Calculated properties

Task: estimate the a photovoltaic cell's simulation (drift-diffusion, with HSE06's gap and AMSET on r²SCAN's bands) result for orthorhombic InGaS3 [Cmc21, orthorhombic].
Answer: PCE under a 405 nm laser 50.1 %, PV cell fill factor under monochromatic laser light at 405 nm 71 %, Isc per watt of incident laser power at 405 nm 306 mA/W and PV cell open circuit voltage under laser light (λ = 405 nm) 2.30 V

Task: estimate the a photovoltaic cell's simulation (drift-diffusion, with HSE06's gap and AMSET on r²SCAN's bands) result for monoclinic Ag2S3 [C2/c, monoclinic] (light: 405, lifetime: 1, gap: HSE06, bands: semilocal) (remark: relaxed again to a b axis 11% shorter than its try's).
Answer: PCE under a 405 nm laser 48.5 %, PV cell open circuit voltage under laser light (λ = 405 nm) 1.74 V, Isc per watt of incident laser power at 405 nm 315 mA/W and PV cell fill factor under monochromatic laser light at 405 nm 88 %

Q: What does a photovoltaic cell's simulation (drift-diffusion, with HSE06's gap and AMSET on r²SCAN's bands) give for monoclinic Sm2PdO4 [P21/c, monoclinic] (light: 405, lifetime: 1, gap: HSE06, bands: semilocal)?
A: The PCE under a 405 nm laser is 30.4 %, the PV cell open circuit voltage under laser light (λ = 405 nm) is 1.14 V, the Isc per watt of incident laser power at 405 nm is 320 mA/W and the PV cell fill factor under monochromatic laser light at 405 nm is 83 %.

Task: estimate the a photovoltaic cell's simulation (drift-diffusion, with HSE06's gap and AMSET on r²SCAN's bands) result for orthorhombic NaSrAsS4 [Ama2, orthorhombic].
Answer: PCE under a 405 nm laser 11.4 %, PV cell fill factor under monochromatic laser light at 405 nm 51 %, Isc per watt of incident laser power at 405 nm 105 mA/W and PV cell open circuit voltage under laser light (λ = 405 nm) 2.13 V

Task: estimate the a photovoltaic cell's simulation (drift-diffusion, with HSE06's gap and AMSET on r²SCAN's bands) result for chalcopyrite-type CuPN2.
Answer: PCE under a 405 nm laser 0.00 %

Q: What does a photovoltaic cell's simulation (drift-diffusion from r²SCAN and HSE06, with an input set by hand) give for orthorhombic Ba3MoN4 [Pbca, orthorhombic] (light: 405, lifetime: 1, gap: HSE06, bands: semilocal, electron mobility: 2, hole mobility: 2) (remark: with an input set by hand)?
A: The PCE under a 405 nm laser is 47.9 %, the PV cell open circuit voltage under laser light (λ = 405 nm) is 2.23 V, the Isc per watt of incident laser power at 405 nm is 264 mA/W and the PV cell fill factor under monochromatic laser light at 405 nm is 81 %.